DFT results

[rev-vdW-DF2] reaction SiH3N(CH3)2* → SiH2N(CH3)2* + H* on Si-terminated PtSi(011) (axes b < a < c) precovered with 3.8 CH3 per nm², 1.58 nm² cell: Si-H distance in the transition state (breaking bond) = 1.59 Å, magnitude of the transition state's imaginary frequency (rigid slab) = 92 cm-1, net Bader charge on the adsorbate in the transition state = 0.01 e, zero-point correction to the forward barrier = -0.03 eV
[rev-vdW-DF2] transfer of one hydrogen atom from Si3H8* to the surface, leaving SiH3SiHSiH3*, on NiSi(111) (Ni/Si-terminated, 1.7 preadsorbed CH2CHCH2/nm²), 1.16 nm² cell (remark: getting through the layer probably has a higher barrier): Si-H distance in the transition state (breaking bond) = 1.94 Å, magnitude of the transition state's imaginary frequency (rigid slab) = 127 cm-1, net Bader charge on the adsorbate in the transition state = -0.43 e, zero-point correction to the forward barrier = -0.08 eV
[rev-vdW-DF2] Si3H8* dissociation to SiH3SiH2SiH2* + H* on Si-terminated RhSi(011), a MnP-type structure indexed with b < a < c (remark: it probably has a faster way to split): Si-H distance in the transition state (breaking bond) = 2.02 Å, magnitude of the transition state's imaginary frequency (rigid slab) = 173 cm-1, net Bader charge on the adsorbate in the transition state = -0.04 e, zero-point correction to the forward barrier = -0.02 eV